Computed values

- BiRuO3 (P4mm), at 10 GPa: rev-vdW-DF2 volumetric change -5.769 %
- AlB2-type CrB₂, under 16 GPa pressure: PBE volumetric change -5.904 %
- hexagonal LaCl3 (P63/m), at 8 GPa: r²SCAN volumetric change -14.99 %
- CdSbAlS₄ (I4̄), under 4.5 GPa pressure: PBEsol volumetric change -12.05 %